DFT results

TiNbCaSrO6 (F-43m) / WC (remark: doubtful: it includes the strain energy of another functional's geometry) / heat of formation: -3.2 eV/atom
ScZn2Ge2 (I4/mmm) / PBEsol / heat of formation: -0.2 eV/atom
AlCuPt (P3m1) / PBEsol / heat of formation: -0.3 eV/atom
ordered AgTa0.5Nb0.5O3 (Cm) / PBE / heat of formation: -1.9 eV/atom
ScAl2LaO6 (P3m1) / LAK (remark: doubtful: it includes the strain energy of another functional's geometry) / heat of formation: -3.0 eV/atom
Mo3TaAs4 (P-6m2) / MS2 (remark: doubtful: it includes the strain energy of another functional's geometry) / heat of formation: -0.4 eV/atom
Pd4GdB4 (P42/nmc) / PBE+U / heat of formation: -0.3 eV/atom
ZrSi2O6 (C222) / PBE / heat of formation: -2.9 eV/atom
HfGeW2O10 (Pmm2) / LDA (remark: doubtful: it includes the strain energy of another functional's geometry) / heat of formation: -2.5 eV/atom
Pb2ScKS6 (Amm2) / r²SCAN / heat of formation: -0.8 eV/atom
ordered Zr0.25Ti0.75Si0.5Ge0.5 (Pmm2) / PBE (remark: doubtful: it includes the strain energy of another functional's geometry) / heat of formation: -0.5 eV/atom
silica (I4/mmm) / LAK (remark: doubtful: it includes the strain energy of another functional's geometry) / heat of formation: -3.0 eV/atom [measured: SiO2 (alpha quartz, P3121): formation enthalpy -910.94 kJ/mol]
Zr2N2O (I4/mmm) / RPBE (remark: doubtful: it includes the strain energy of another functional's geometry) / heat of formation: -2.0 eV/atom
BiAuF4 (Cmmm) / vdW-DF-cx (remark: doubtful: it includes the strain energy of another functional's geometry) / heat of formation: -1.5 eV/atom
Sc2PbSnO6 (R-3) / rSCAN / heat of formation: -2.6 eV/atom
PtSrGe3 (I4mm) / PBEsol / heat of formation: -0.7 eV/atom
Al2ScSb3 (P-6m2) / MS2 (remark: doubtful: it includes the strain energy of another functional's geometry) / heat of formation: -0.3 eV/atom
Al2LuLaO6 (R32) / PBE / heat of formation: -3.3 eV/atom
Zn5Cu3O8 (Amm2) / LDA / heat of formation: -1.3 eV/atom
SnPt2Re2Sb (R3m) / PW91 (remark: doubtful: it includes the strain energy of another functional's geometry) / heat of formation: 0.6 eV/atom
MgSn3O4 (P4mm) / PBE+D3(BJ) / heat of formation: -1.6 eV/atom
ordered Ti0.75Hf0.25Si (Pmmm) / PBEsol / heat of formation: -0.6 eV/atom
ScYAlN3 (P3m1) / PBEsol / heat of formation: -1.6 eV/atom
Ge3HfO8 (C2/m) / SevenNet-l3i5+D3(BJ) (machine-learned potential) / heat of formation: -2.1 eV/atom